Calculated properties

- Al-substituted wurtzite ZnO (cation-site fraction 4.17%) with compensating cation vacancies (cation-site fraction 2.08%), σ = 0, single SQS configuration, Zn45Al2O48: r2SCAN+rVV10 effective coordination number of zinc 4.0, mean bond length around Zn 1.965 angstrom, effective coordination number of aluminum 4.0, mean bond length around Al 1.779 angstrom, effective coordination number of oxygen 3.9, mean bond length around O 1.952 angstrom
- zincblende ZnS with 8.33% Ca cation substitution, σ = 0, single SQS configuration, Zn44Ca4S48: r2SCAN+rVV10 effective coordination number of zinc 4.0, mean bond length around Zn 2.333 angstrom, effective coordination number of calcium 4.0, mean bond length around Ca 2.642 angstrom, effective coordination number of sulfur 3.9, mean bond length around S 2.344 angstrom